{"compound": "amorphous In-Ga oxide (In:Ga = 3:1)", "system": "O atom (neighbours Ga at 1.85 Å (which has 4 O), In at 2.14 Å (5 O), In at 2.18 Å (5 O); 2.61 Å from the defect) at an O vacancy (charge 0; the missing O was bonded to 3 In and 1 Ga; nearest metals In at 1.5 Å, In at 2.4 Å, Ga at 2.5 Å, In at 2.6 Å and In at 2.8 Å)", "method": "LAK with a full core hole on r2SCAN geometries", "remark": "such values missed their lab check; a learned potential made the glass; it may ionize in a larger cell; includes a lasting rearrangement of the glass", "O K-edge absorption onset shift relative to the same atom without the defect [eV]": -0.04, "O K-edge absorption centroid shift relative to the same atom without the defect [eV]": -0.03}
{"compound": "amorphous GaZnO_x (Ga/Zn = 5/1)", "system": "O atom (neighbours Ga at 1.91 Å (which has 4 O), Ga at 1.92 Å (4 O), Ga at 1.95 Å (5 O); 1.63 Å from the defect) at an O vacancy (charge +2; the missing O was bonded to 2 Ga and 1 Zn; nearest metals Ga at 1.8 Å, Zn at 2.4 Å, Ga at 2.5 Å, Ga at 3.2 Å and Ga at 3.5 Å)", "method": "r2SCAN with half a core hole", "remark": "such values missed their lab check; a learned potential made the glass", "O K-edge absorption onset shift relative to the same atom without the defect [eV]": -0.33, "O K-edge absorption centroid shift relative to the same atom without the defect [eV]": -0.20}
{"compound": "amorphous InZnO_x (In/Zn = 1/5)", "system": "O atom (neighbours Zn at 1.91 Å (which has 3 O), Zn at 2.07 Å (4 O), Zn at 2.14 Å (4 O), In at 2.14 Å (5 O); 2.35 Å from the defect) at an O vacancy (charge +2; the missing O was bonded to 1 In and 3 Zn; nearest metals Zn at 1.7 Å, Zn at 1.9 Å, Zn at 2.5 Å, In at 2.7 Å and Zn at 3.3 Å)", "method": "LAK with a full core hole on r2SCAN geometries", "remark": "such values missed their lab check; a learned potential made the glass; includes a lasting rearrangement of the glass", "O K-edge absorption onset shift relative to the same atom without the defect [eV]": 0.17, "O K-edge absorption centroid shift relative to the same atom without the defect [eV]": -0.26}
{"compound": "a-InGaZnO (In:Ga:Zn = 1:3:6)", "system": "O atom (neighbours Ga at 1.85 Å (which has 4 O), Zn at 1.97 Å (3 O), Zn at 2.04 Å (5 O), Zn at 2.21 Å (4 O); 2.92 Å from the defect) at an O vacancy (charge 0; the missing O was bonded to 1 Ga and 3 Zn; nearest metals Ga at 1.6 Å, Zn at 1.6 Å, Zn at 2.1 Å, Zn at 2.4 Å and Ga at 3.4 Å)", "method": "r2SCAN with half a core hole", "remark": "such values missed their lab check; a learned potential made the glass", "O K-edge absorption onset shift relative to the same atom without the defect [eV]": -0.39, "O K-edge absorption centroid shift relative to the same atom without the defect [eV]": 0.12}
{"compound": "amorphous InGaZnO4 of low density (5.24 g/cm³)", "system": "O atom (of a hydroxyl; neighbours Ga at 1.88 Å (which has 4 O), Zn at 2.17 Å (4 O); H at 0.972 Å; 0.97 Å from the defect) at interstitial H (charge +1; as a hydroxyl; nearest metals Ga at 2.4 Å, Zn at 2.7 Å, Zn at 2.9 Å, Zn at 2.9 Å and Ga at 3.1 Å)", "method": "r2SCAN with half a core hole", "remark": "such values missed their lab check; a learned potential made the glass", "O K-edge absorption onset shift relative to the same atom without the defect [eV]": 1.92, "O K-edge absorption centroid shift relative to the same atom without the defect [eV]": 0.96}
{"compound": "In2O3 in the amorphous phase", "system": "O atom (of those within 4 Å) whose 1s level changes most at an O vacancy (charge 0)", "method": "r2SCAN with a full core hole", "remark": "such values missed their lab check; a learned potential made the glass; most sites may ionize in a larger cell; some sites aren't minima in HSE06; some sites include a lasting rearrangement of the glass", "mean shift of the O K-edge absorption onset relative to the same atom in the defect-free structure (21 sites) [eV]": -0.29, "O K-edge XANES onset shift vs. the same atom without the defect (min of 21 sites) [eV]": -0.80, "maximum signed shift among 21 sites of the O K-edge NEXAFS onset from that of the same atom in the defect-free cell [eV]": 0.35, "1σ(ΔE_onset) for O K-edge absorption over 21 sites [eV]": 0.30, "average defect-induced shift in the absorption onset of the O K edge, same atom with and without the defect, for the 8 absorbing sites bonded to 3 In [eV]": -0.32, "average defect-induced shift in the absorption onset of the O K edge, same atom with and without the defect, for the 13 absorbing sites bonded to 4 In [eV]": -0.28}
{"compound": "amorphous In-Ga-Zn oxide (In:Ga:Zn = 2:1:3)", "system": "O atom (neighbours Zn at 1.91 Å (which has 4 O), In at 2.06 Å (5 O), In at 2.14 Å (4 O); 3.15 Å from the defect) at an O vacancy (charge 0; the missing O was bonded to 1 In and 3 Zn; nearest metals In at 1.4 Å, Zn at 1.9 Å, Zn at 2.0 Å, Zn at 2.2 Å and Zn at 3.2 Å)", "method": "r2SCAN with a full core hole", "remark": "such values missed their lab check; a learned potential made the glass", "O K-edge absorption onset shift relative to the same atom without the defect [eV]": -0.67, "O K-edge absorption centroid shift relative to the same atom without the defect [eV]": 0.00}
{"compound": "amorphous InZnO_x (In/Zn = 2/1)", "system": "O atom (neighbours In at 2.17 Å (which has 6 O), In at 2.20 Å (3 O), In at 2.23 Å (6 O), In at 2.34 Å (6 O); 3.5 Å from the defect) at an O vacancy (charge 0; the missing O was bonded to 3 In; nearest metals In at 1.7 Å, In at 1.8 Å, In at 2.8 Å, In at 3.3 Å and In at 3.7 Å)", "method": "r2SCAN with a full core hole", "remark": "such values missed their lab check; a learned potential made the glass", "O K-edge absorption onset shift relative to the same atom without the defect [eV]": -0.47, "O K-edge absorption centroid shift relative to the same atom without the defect [eV]": -0.22}
{"compound": "amorphous GaZnO_x (Ga/Zn = 1/1)", "system": "O atom (neighbours Ga at 1.93 Å (which has 4 O), Ga at 1.94 Å (4 O), Ga at 1.97 Å (4 O), Zn at 2.20 Å (4 O); 1.89 Å from the defect) at an O vacancy (charge +2; the missing O was bonded to 2 Ga and 1 Zn; nearest metals Ga at 1.7 Å, Ga at 2.0 Å, Zn at 2.3 Å, Ga at 2.6 Å and Ga at 2.7 Å)", "method": "r2SCAN with half a core hole", "remark": "such values missed their lab check; a learned potential made the glass", "O K-edge absorption onset shift relative to the same atom without the defect [eV]": 0.11, "O K-edge absorption centroid shift relative to the same atom without the defect [eV]": -0.48}
{"compound": "amorphous Ga-Zn oxide (Ga:Zn = 2:1)", "system": "hydroxyl's O at interstitial H (charge +1)", "method": "LAK with a full core hole on r2SCAN geometries", "remark": "such values missed their lab check; a learned potential made the glass; some sites include a lasting rearrangement of the glass", "average defect-induced shift in the absorption onset of the O K edge, same atom with and without the defect, for the 12 absorbing sites bonded to 2 Ga [eV]": 1.69, "chemical shift of the O K-edge NEXAFS onset from the same atom's defect-free value, mean across the 10 sites with 1 Ga and 1 Zn in the first coordination shell [eV]": 1.62, "chemical shift of the O K-edge NEXAFS onset from the same atom's defect-free value, mean across the 8 sites with 1 Ga and 2 Zn in the first coordination shell [eV]": 2.09, "change in centroid energy of an atom's O K-edge absorption on introducing the defect, average of 32 sites [eV]": 0.90, "O K-edge absorption centroid shift relative to the same atom without the defect, minimum over 32 sites [eV]": 0.39, "shift of the intensity-weighted mean energy of the oxygen K-edge absorption from the same atom's defect-free value, maximum over 32 sites [eV]": 1.38}
{"compound": "Ga2O3 in the amorphous phase", "system": "O atom (neighbours Ga at 1.81 Å (which has 4 O), Ga at 1.82 Å (4 O), Ga at 1.92 Å (3 O); 3.01 Å from the defect) at an O vacancy (charge 0; the missing O was bonded to 3 Ga; nearest metals Ga at 1.6 Å, Ga at 1.6 Å, Ga at 2.7 Å, Ga at 3.1 Å and Ga at 3.6 Å)", "method": "r2SCAN with half a core hole", "remark": "such values missed their lab check; a learned potential made the glass", "O K-edge absorption onset shift relative to the same atom without the defect [eV]": 0.16, "O K-edge absorption centroid shift relative to the same atom without the defect [eV]": 0.08}
{"compound": "amorphous InGaO_x (In/Ga = 2/1)", "system": "O atom (neighbours Ga at 1.84 Å (which has 4 O), In at 2.08 Å (5 O), In at 2.19 Å (5 O); 2.13 Å from the defect) at an O vacancy (charge +2; the missing O was bonded to 2 In and 1 Ga; nearest metals Ga at 2.0 Å, In at 2.3 Å, In at 2.6 Å, Ga at 2.9 Å and Ga at 3.7 Å)", "method": "r2SCAN with half a core hole", "remark": "such values missed their lab check; a learned potential made the glass", "O K-edge absorption onset shift relative to the same atom without the defect [eV]": -0.16, "O K-edge absorption centroid shift relative to the same atom without the defect [eV]": -0.46}
{"compound": "amorphous In-Zn oxide (In:Zn = 1:2)", "system": "O atom (neighbours Zn at 1.95 Å (which has 4 O), Zn at 2.00 Å (4 O), In at 2.10 Å (5 O), Zn at 2.45 Å (3 O); 3.34 Å from the defect) at an O vacancy (charge 0; the missing O was bonded to 1 In and 2 Zn; nearest metals Zn at 1.6 Å, Zn at 1.6 Å, In at 1.9 Å, Zn at 3.3 Å and Zn at 3.4 Å)", "method": "LAK with a full core hole on r2SCAN geometries", "remark": "such values missed their lab check; a learned potential made the glass", "O K-edge absorption onset shift relative to the same atom without the defect [eV]": -0.36, "O K-edge absorption centroid shift relative to the same atom without the defect [eV]": 0.03}
{"compound": "a-InGaZnO (In:Ga:Zn = 1:2:1)", "system": "O atom (of a hydroxyl; neighbours Ga at 1.87 Å (which has 4 O), Zn at 2.10 Å (5 O); H at 0.985 Å; 0.98 Å from the defect) at interstitial H (charge +1; as a hydroxyl; nearest metals Ga at 2.4 Å, Ga at 2.8 Å, Ga at 2.8 Å, Zn at 2.8 Å and Ga at 2.9 Å)", "method": "LAK with a full core hole on r2SCAN geometries", "remark": "such values missed their lab check; a learned potential made the glass; includes a lasting rearrangement of the glass", "O K-edge absorption onset shift relative to the same atom without the defect [eV]": 2.02, "O K-edge absorption centroid shift relative to the same atom without the defect [eV]": 0.65}
{"compound": "amorphous InGaO_x (In/Ga = 1/2)", "system": "O atom (neighbours Ga at 1.80 Å (which has 4 O), Ga at 1.92 Å (4 O), In at 2.22 Å (6 O); 3.12 Å from the defect) at an O vacancy (charge 0; the missing O was bonded to 3 Ga; nearest metals Ga at 1.5 Å, Ga at 1.6 Å, Ga at 2.6 Å, In at 3.1 Å and Ga at 3.4 Å)", "method": "r2SCAN with half a core hole", "remark": "such values missed their lab check; a learned potential made the glass", "O K-edge absorption onset shift relative to the same atom without the defect [eV]": -0.50, "O K-edge absorption centroid shift relative to the same atom without the defect [eV]": -0.05}
{"compound": "a-InGaZnO (In:Ga:Zn = 10:1:1)", "system": "O atom (neighbours Ga at 1.81 Å (which has 4 O), Zn at 1.88 Å (4 O), In at 2.15 Å (5 O); 3.6 Å from the defect) at an O vacancy (charge 0; the missing O was bonded to 2 In and 1 Ga; nearest metals In at 1.7 Å, Ga at 1.8 Å, In at 2.6 Å, Zn at 3.7 Å and Ga at 3.8 Å)", "method": "r2SCAN with a full core hole", "remark": "such values missed their lab check; a learned potential made the glass", "O K-edge absorption onset shift relative to the same atom without the defect [eV]": 0.10, "O K-edge absorption centroid shift relative to the same atom without the defect [eV]": 0.12}
{"compound": "amorphous InZnO_x (In/Zn = 5/1)", "system": "O atom (neighbours In at 2.02 Å (which has 5 O), In at 2.09 Å (5 O), In at 2.10 Å (3 O); 2.88 Å from the defect) at an O vacancy (charge 0; the missing O was bonded to 1 In and 2 Zn; nearest metals In at 1.7 Å, Zn at 1.7 Å, Zn at 2.6 Å, In at 3.5 Å and In at 3.6 Å)", "method": "r2SCAN with half a core hole", "remark": "such values missed their lab check; a learned potential made the glass", "O K-edge absorption onset shift relative to the same atom without the defect [eV]": -0.12, "O K-edge absorption centroid shift relative to the same atom without the defect [eV]": -0.20}
{"compound": "a-InGaZnO (In:Ga:Zn = 1:3:2)", "system": "O atom (neighbours Ga at 1.85 Å (which has 4 O), Zn at 2.07 Å (5 O), In at 2.09 Å (5 O); 2.43 Å from the defect) at an O vacancy (charge +2; the missing O was bonded to 1 In and 2 Ga; nearest metals Ga at 2.4 Å, In at 2.5 Å, Ga at 2.5 Å, Zn at 2.9 Å and Zn at 3.3 Å)", "method": "r2SCAN with half a core hole", "remark": "such values missed their lab check; a learned potential made the glass", "O K-edge absorption onset shift relative to the same atom without the defect [eV]": -0.99, "O K-edge absorption centroid shift relative to the same atom without the defect [eV]": -0.16}
{"compound": "a-InGaZnO (In:Ga:Zn = 3:2:1)", "system": "O atom (neighbours Ga at 2.08 Å (which has 4 O), In at 2.09 Å (5 O), In at 2.14 Å (5 O), In at 2.50 Å (6 O); 2.47 Å from the defect) at an O vacancy (charge +2; the missing O was bonded to 1 In, 1 Ga and 1 Zn; nearest metals Ga at 2.2 Å, In at 2.5 Å, Zn at 2.6 Å, In at 3.1 Å and Ga at 3.5 Å)", "method": "r2SCAN with a full core hole", "remark": "such values missed their lab check; a learned potential made the glass", "O K-edge absorption onset shift relative to the same atom without the defect [eV]": 0.06, "O K-edge absorption centroid shift relative to the same atom without the defect [eV]": -0.04}
{"compound": "amorphous InZnO_x (In/Zn = 1/3)", "system": "O atom (neighbours Zn at 1.95 Å (which has 4 O), Zn at 2.05 Å (5 O), In at 2.14 Å (4 O), In at 2.27 Å (6 O); 1.93 Å from the defect) at an O vacancy (charge +2; the missing O was bonded to 1 In and 3 Zn; nearest metals Zn at 2.3 Å, In at 2.3 Å, Zn at 2.6 Å, Zn at 2.7 Å and Zn at 2.7 Å)", "method": "LAK with a full core hole on r2SCAN geometries", "remark": "such values missed their lab check; a learned potential made the glass", "O K-edge absorption onset shift relative to the same atom without the defect [eV]": -0.33, "O K-edge absorption centroid shift relative to the same atom without the defect [eV]": -0.18}
{"compound": "a-InGaZnO (In:Ga:Zn = 4:1:1)", "system": "O atom (neighbours Ga at 1.85 Å (which has 4 O), In at 2.06 Å (5 O), In at 2.14 Å (5 O); 2.33 Å from the defect) at an O vacancy (charge +2; the missing O was bonded to 2 In and 1 Ga; nearest metals In at 2.5 Å, Ga at 2.6 Å, In at 2.6 Å, In at 3.2 Å and In at 3.5 Å)", "method": "r2SCAN with a full core hole", "remark": "such values missed their lab check; a learned potential made the glass", "O K-edge absorption onset shift relative to the same atom without the defect [eV]": 0.11, "O K-edge absorption centroid shift relative to the same atom without the defect [eV]": -0.31}
{"compound": "amorphous GaZnO_x (Ga/Zn = 1/5)", "system": "O atom (neighbours Zn at 1.83 Å (which has 3 O), Zn at 1.89 Å (5 O), Zn at 1.94 Å (4 O); 3.22 Å from the defect) at an O vacancy (charge +2; the missing O was bonded to 4 Zn; nearest metals Zn at 2.3 Å, Zn at 2.7 Å, Zn at 2.8 Å, Zn at 3.4 Å and Zn at 3.7 Å)", "method": "LAK with a full core hole on r2SCAN geometries", "remark": "such values missed their lab check; a learned potential made the glass", "O K-edge absorption onset shift relative to the same atom without the defect [eV]": -0.99, "O K-edge absorption centroid shift relative to the same atom without the defect [eV]": -0.23}
{"compound": "a-InGaZnO (In:Ga:Zn = 1:1:2)", "system": "O atom (of a hydroxyl; neighbours Zn at 1.97 Å (which has 4 O), Zn at 2.00 Å (4 O), Zn at 2.38 Å (4 O); H at 0.982 Å; 0.98 Å from the defect) at interstitial H (charge +1; as a hydroxyl; nearest metals Zn at 2.3 Å, Zn at 2.4 Å, Ga at 2.8 Å, Zn at 3.1 Å and Ga at 3.2 Å)", "method": "r2SCAN with half a core hole", "remark": "such values missed their lab check; a learned potential made the glass", "O K-edge absorption onset shift relative to the same atom without the defect [eV]": 1.86, "O K-edge absorption centroid shift relative to the same atom without the defect [eV]": 1.26}
{"compound": "a-InGaZnO (In:Ga:Zn = 1:4:1)", "system": "O atom (neighbours Ga at 1.83 Å (which has 4 O), Ga at 1.92 Å (5 O), In at 2.12 Å (6 O); 3.65 Å from the defect) at an O vacancy (charge 0; the missing O was bonded to 1 In and 2 Ga; nearest metals In at 1.2 Å, Ga at 1.6 Å, Ga at 3.2 Å, Ga at 3.3 Å and Ga at 3.4 Å)", "method": "r2SCAN with a full core hole", "remark": "such values missed their lab check; a learned potential made the glass; includes a lasting rearrangement of the glass", "O K-edge absorption onset shift relative to the same atom without the defect [eV]": -0.37, "O K-edge absorption centroid shift relative to the same atom without the defect [eV]": 0.10}
{"compound": "amorphous In-Ga-Zn oxide (In:Ga:Zn = 2:3:1)", "system": "O atom (of a hydroxyl; neighbours In at 2.20 Å (which has 6 O), In at 2.22 Å (6 O); H at 0.974 Å; 0.97 Å from the defect) at interstitial H (charge +1; as a hydroxyl; nearest metals Ga at 2.6 Å, In at 2.7 Å, In at 2.7 Å, Zn at 3.2 Å and Ga at 3.2 Å)", "method": "r2SCAN with a full core hole", "remark": "such values missed their lab check; a learned potential made the glass; includes a lasting rearrangement of the glass", "O K-edge absorption onset shift relative to the same atom without the defect [eV]": 1.57, "O K-edge absorption centroid shift relative to the same atom without the defect [eV]": 0.72}
{"compound": "amorphous In-Ga-Zn oxide (In:Ga:Zn = 3:1:1)", "system": "O atom (neighbours Ga at 1.90 Å (which has 5 O), In at 2.01 Å (4 O), In at 2.03 Å (5 O); 2.67 Å from the defect) at an O vacancy (charge 0; the missing O was bonded to 4 In; nearest metals In at 1.9 Å, In at 2.3 Å, In at 2.6 Å, In at 2.6 Å and In at 2.8 Å)", "method": "r2SCAN with half a core hole", "remark": "such values missed their lab check; a learned potential made the glass; it may ionize in a larger cell", "O K-edge absorption onset shift relative to the same atom without the defect [eV]": -0.57, "O K-edge absorption centroid shift relative to the same atom without the defect [eV]": -0.16}
{"compound": "amorphous In-Ga oxide (In:Ga = 1:1)", "system": "O atom (neighbours Ga at 1.90 Å (which has 4 O), Ga at 1.94 Å (4 O), Ga at 2.03 Å (6 O), In at 2.38 Å (6 O); 3.9 Å from the defect) at an O vacancy (charge +2; the missing O was bonded to 3 Ga; nearest metals Ga at 2.2 Å, Ga at 2.2 Å, Ga at 2.8 Å, Ga at 2.9 Å and Ga at 3.5 Å)", "method": "r2SCAN with a full core hole", "remark": "such values missed their lab check; a learned potential made the glass", "O K-edge absorption onset shift relative to the same atom without the defect [eV]": 0.35, "O K-edge absorption centroid shift relative to the same atom without the defect [eV]": -0.26}
{"compound": "amorphous In-Ga oxide (In:Ga = 1:5)", "system": "O atom (neighbours Ga at 1.88 Å (which has 4 O), Ga at 1.88 Å (4 O), Ga at 1.94 Å (4 O); 2.22 Å from the defect) at an O vacancy (charge +2; the missing O was bonded to 2 In and 2 Ga; nearest metals Ga at 1.7 Å, Ga at 2.2 Å, In at 2.5 Å, In at 2.9 Å and Ga at 3.1 Å)", "method": "r2SCAN with a full core hole", "remark": "such values missed their lab check; a learned potential made the glass; includes a lasting rearrangement of the glass", "O K-edge absorption onset shift relative to the same atom without the defect [eV]": 0.63, "O K-edge absorption centroid shift relative to the same atom without the defect [eV]": -0.04}
{"compound": "amorphous InZnO_x (In/Zn = 1/1)", "system": "O atom (of a hydroxyl; neighbours In at 2.26 Å (which has 5 O), In at 2.27 Å (6 O), In at 2.37 Å (6 O); H at 0.978 Å; 0.98 Å from the defect) at interstitial H (charge +1; as a hydroxyl; nearest metals In at 2.6 Å, In at 2.7 Å, In at 2.7 Å, In at 2.8 Å and In at 2.9 Å)", "method": "r2SCAN with a full core hole", "remark": "such values missed their lab check; a learned potential made the glass", "O K-edge absorption onset shift relative to the same atom without the defect [eV]": 2.27, "O K-edge absorption centroid shift relative to the same atom without the defect [eV]": 0.88}
{"compound": "a-InGaZnO (In:Ga:Zn = 5:1:3)", "system": "O atom (neighbours Zn at 1.89 Å (which has 4 O), Zn at 2.01 Å (4 O), Zn at 2.02 Å (4 O), In at 2.31 Å (5 O); 3.3 Å from the defect) at an O vacancy (charge +2; the missing O was bonded to 2 In and 2 Zn; nearest metals In at 2.1 Å, Zn at 2.4 Å, In at 2.5 Å, Zn at 2.7 Å and Zn at 2.9 Å)", "method": "LAK with a full core hole on r2SCAN geometries", "remark": "such values missed their lab check; a learned potential made the glass; includes a lasting rearrangement of the glass", "O K-edge absorption onset shift relative to the same atom without the defect [eV]": -0.20, "O K-edge absorption centroid shift relative to the same atom without the defect [eV]": 0.08}